Formula  Space group  Method  Remark  Surface energy γ [J m-2]
Al2ZnSiN4(101) slab  No. 111  r2SCAN  may be polar  2.62